First-principles data

## Ni4GaAs3 (P-6m2)
HSE06 results
density of electronic states g(E) within roughly 0.2 eV on either side of the Fermi level: 0.319 states/eV per atom

## Cu2ZnBr4 (I-42m)
HSE06 results
calculated energy gap: 2.88 eV

## NbW (Cmme)
PET-OMAD-S (machine-learned potential) results
bulk modulus B0: 210 GPa

## HfPtAgCu (I-4m2)
GGA-PBEsol results
density of electronic states g(E) within roughly 0.2 eV on either side of the Fermi level: 0.476 states/eV per atom
avg. Fermi velocity vF: 3.074 10⁵ m/s
G_Hill: 49.71 GPa
E_Hill: 136.4 GPa
elastic stiffness c11: 207.1 GPa
elastic stiffness c12: 156.6 GPa

## ordered WS0.5Te1.5 (P-3m1)
rVV10 results
bulk modulus B0: 45 GPa

## YSc2InN4 (Pmm2), under biaxial strain of +1% in the (010) plane
optPBE-vdW results
E_strained − E_unstrained: 2.541 meV/atom
average in-plane normal stress (+ tensile, − compressive): 3.187 GPa

## CaMoSe4 (I41/a)
r²SCAN results
ΔHf: -0.83 eV atom⁻¹

## CaFeRuGe2 (I-4m2)
GGA-PBEsol results
average volume per atom: 16.9 Å^3/atom

## Rb4Al3GaSi2Ge2 (Imm2)
GGA-PBEsol results
G_Hill: 22.57 GPa
E_Hill: 54.88 GPa
ω_max(Γ) of the simulation cell: 431.2 1/cm
energy of mixing ΔE_mix (reference states: Rb2Ga2SiGe and Rb2Al2SiGe, both in space group P-6m2): 2.841 meV/atom
Poisson's ratio (Voigt–Reuss–Hill average): 0.216
longitudinal wave velocity of the polycrystalline aggregate: 4.396 km/s

## Sr2HgO3 (R-3m)
DSH results
calculated direct band gap: 5.043 eV

## PdInO2 (P63/mmc)
MS2 results
density of electronic states g(E) within roughly 0.2 eV on either side of the Fermi level: 0.124 states/eV per atom

## Tl2PdHgCl6 (C2/m)
GGA-PBEsol results
lowest optical phonon frequency at Γ (imaginary shown as negative): 24.24 1/cm
one-third of the trace of the high-frequency dielectric tensor: 4.601
n_avg (long-wavelength limit, mean over directions): 2.145

## In2Ga2AlAs5 (I-4m2)
r²SCAN results
elastic stiffness c13: 49.42 GPa
elastic stiffness c33: 101.3 GPa
elastic stiffness c44: 48.51 GPa
Poisson's ratio (Voigt–Reuss–Hill average): 0.260
Vickers hardness HV from an empirical formula: 5.752 GPa
longitudinal wave velocity of the polycrystalline aggregate: 4.785 km/s

## Hf2ZrN (Cmmm)
HSE06 results
density of electronic states g(E) within roughly 0.2 eV on either side of the Fermi level: 0.312 states/eV per atom
avg. Fermi velocity vF: 5.144 10⁵ m/s

## V3In (Pm-3n)
r²SCAN results
density of electronic states g(E) within roughly 0.2 eV on either side of the Fermi level: 1.213 states/eV per atom
near-EF spin polarization: -59.55 %
largest single-site spin moment (m_max): 0.533 Bohr magnetons

## LuZr3N4 (Pm-3m)
HSE06 results
calculated energy gap: 0.00 eV

## Pt2Au (Fd-3m)
r²SCAN results
orientationally averaged unscreened plasma frequency: 5.729 eV
direction-averaged resistivity scaling figure of merit (ρ0λ): 10.54 10⁻¹⁶ Ω m²

## MgCd3S2Te2 (Amm2)
HSE06 results
density ρ: 4.787 g/cm^3
mean nearest-neighbor separation: 2.607 Å
cell parameter a: 4.389 Å
lattice parameter b: 8.749 Å
c: 12.30 Å
mean nearest-neighbour (NN) distance of sulfur for a coordination number of 4: 2.572 Å

## SrZn2GaSi (I4mm)
MACE-MPA-0 (machine-learned potential) results
average volume per atom: 20.1 Å^3/atom

## CsRbLi2S2 (P4mm)
r²SCAN results
calculated direct band gap: 3.354 eV

## HfTi4Mn (C2/m), -3.6% biaxial strain in (001), no Poisson relaxation
r²SCAN results
mean nearest-neighbor separation: 2.492 Å
distance from hafnium to the closest atom in its first coordination shell: 2.729 Å
largest Hf–ligand distance in the first coordination shell: 3.080 Å

## GaBAsSb (P3m1)
r²SCAN results
remark: doubtful
density of electronic states g(E) within roughly 0.4 eV on either side of the Fermi level: 0.100 states/eV per atom

## C2F6O3 (P-1), at 3 GPa
DD-RSH-CAM results
calculated energy gap: 12.66 eV

## Sn5SSe3Te (I4mm)
GGA-PBEsol results
average volume per atom: 27.0 Å^3/atom